r²SCAN+rVV10 run on C4H5N5O2 in P21/c finished: number of electrons in occupied 2p states per N atom = 3.5, N 2p-band center vs. VBM (occupied states) = -3.89 eV
r2SCAN meta-GGA run on Bi4PdO7 in C2/m finished: number of electrons in occupied 6s states per Bi atom = 1.8, Bi 6s-band center vs. VBM (occupied states) = -9.18 eV, number of electrons in occupied 6p states per Bi atom = 1.3, Bi 6p-band center vs. VBM (occupied states) = -4.51 eV, number of electrons in occupied 4d states per Pd atom = 8.5, Pd 4d-band center vs. VBM (occupied states) = -2.77 eV
r2SCAN meta-GGA run on La2Ni3ZnSn4 in P-4m2 finished: number of electrons in occupied 3d states per Zn atom = 9.9, centre of gravity of the occupied Zn 3d states with respect to the Fermi energy = -7.73 eV, number of electrons in occupied 5s states per Sn atom = 1.4, centre of gravity of the occupied Sn 5s states with respect to the Fermi energy = -7.75 eV, number of electrons in occupied 5p states per Sn atom = 3.0, centre of gravity of the occupied Sn 5p states with respect to the Fermi energy = -2.90 eV
r2SCAN meta-GGA run on ZrPtSn in P63mc finished: number of electrons in occupied 5p states per Sn atom = 3.0, centre of gravity of the occupied Sn 5p states with respect to the Fermi energy = -3.77 eV
r2SCAN meta-GGA run on Ca3Ag4Zn4 in C2/m finished: number of electrons in occupied 4d states per Ag atom = 9.9, centre of gravity of the occupied Ag 4d states with respect to the Fermi energy = -5.20 eV, number of electrons in occupied 3d states per Zn atom = 10, centre of gravity of the occupied Zn 3d states with respect to the Fermi energy = -7.48 eV
r2SCAN meta-GGA run on Ti3Ni4Al2 in P-3m1 finished: number of electrons in occupied 3d states per Ti atom = 3.0, centre of gravity of the occupied Ti 3d states with respect to the Fermi energy = -2.24 eV, number of electrons in occupied 3d states per Ni atom = 8.8, centre of gravity of the occupied Ni 3d states with respect to the Fermi energy = -2.41 eV, number of electrons in occupied 3p states per Al atom = 2.7, centre of gravity of the occupied Al 3p states with respect to the Fermi energy = -3.37 eV
r²SCAN+rVV10 run on C9H7FN2O in P212121 finished: number of electrons in occupied 2p states per C atom = 2.7, C 2p-band center vs. VBM (occupied states) = -5.41 eV, number of electrons in occupied 1s states per H atom = 0.6, H 1s-band center vs. VBM (occupied states) = -7.18 eV, number of electrons in occupied 2p states per O atom = 4.7, O 2p-band center vs. VBM (occupied states) = -5.45 eV
r²SCAN+rVV10 run on Cs3Ce2PuTe6 in C2/m finished: number of electrons in occupied 5f states per Pu atom = 5.3, Pu 5f-band center vs. VBM (occupied states) = -1.06 eV, number of electrons in occupied 5s states per Te atom = 1.7, Te 5s-band center vs. VBM (occupied states) = -10.57 eV, number of electrons in occupied 5p states per Te atom = 4.7, Te 5p-band center vs. VBM (occupied states) = -2.03 eV